Within r²SCAN, an O atom (bonded to 1 Ga and 2 Zn; 3.92 Å from the defect) at interstitial H (charge -1; as H on metal; nearest metals Zn at 1.7 Å, In at 1.8 Å, Zn at 2.9 Å, In at 3.2 Å and Ga at 3.3 Å) in low-density a-InGaZnO4 model with ρ = 4.75 g·cm⁻³ (remark: such values missed their lab check; a learned potential made the glass; usually not the lowest form at this charge) is found to have a ¹⁷O quadrupolar coupling constant C_Q of 5.06 MHz and an asymmetry parameter η of the electric field gradient tensor of 0.33.